Compound & System & Theory & Remark & Result \\
\hline
freestanding (101)-oriented tetragonal ZrO$_2$ (P42/nmc) thin film with a thickness of 6 cation layers & indexed on a 3.6 × 3.6 × 5.2 Å cell, bare, doped with 2 In for Zr and 1 O vacancy per 45 Å² cell, dopants in the middle layers & r2SCAN+rVV10 & not checked against measurements; the doped film is only metastable; the k-mesh can miss a band edge & depth of the valence band maximum below the higher of the two surface vacuum levels 7.15 eV; IE (lower-E$_{vac}$ face) 6.83 eV; χ (face with higher E$_{vac}$) 3.14 eV; electron affinity (EA) on the lower-vacuum-level side 2.82 eV; theoretical electronic band gap (counting any surface states) 4.02 eV \\
corundum (aluminium oxide) & O-site Cl complexed with Al-site Ga, charge -1, atom: Cl with 3 Al at 2.13 to 2.23 Å, 1 Ga at 2.55 Å and 4 O at 2.69 to 2.74 Å, part of the defect & r²SCAN & - & QTAIM atomic charge of Cl in the ground state -0.90 e \\
a-InGaO (In:Ga = 2:1) & Ga atom (bonded to 4 O; 3.67 Å from the defect) at interstitial H (charge -1; as H on metal; nearest metals In at 1.7 Å, Ga at 2.6 Å, In at 2.8 Å, In at 3.0 Å and In at 3.4 Å) & HSE06 on r2SCAN geometries & such values missed their lab check; a learned potential made the glass; usually not the lowest form at this charge; includes a lasting rearrangement of the glass & ⁷¹Ga NMR quadrupolar coupling parameter C_Q 26.4 MHz \\
adsorbate-free Ge(100) with tilted dimers in a p(2×2) arrangement & band of the symmetric C-H stretch of CH3 bonded to Si (3 modes per cell) at the reacting site after the step SiMe3(NMe2) → SiMe3* + NMe2*, 1.3 nm² cell & r2SCAN+rVV10 & the product may have lower forms & ω$_{harm}$ (lowest mode of the band) 2989 1/cm; highest harmonic frequency in the band 3008 1/cm \\